Calculated properties

crystal & space group & case & functional & remark & electron effective mass m* [m_0] \\
\hline
ordered Cd0.75Zn0.25S & P-43m & - & LDA & - & 0.11 \\
SrCF & C2/m & - & PBEsol & - & 0.87 \\
SnGeSi4N8 & Pm & +0.5% uniaxial strain along [100] & mBJ & - & 0.50 \\
TlVF8 & Amm2 & - & HSE06 & - & 0.55 \\
SiH3Cl (chlorosilane) & Cmc2_1 & - & r2SCAN+D3(BJ) & - & 0.72 \\
ordered Mg0.75Hg0.25Se & Pmm2 & - & HSE06 & - & 0.18 \\
Tl4WO5 & I4 & - & AM05 & - & 0.36 \\
Sr2LuBiO6 & C2/m & +1.6% biaxial strain in the (010) plane & r2SCAN & doubtful & 0.44 \\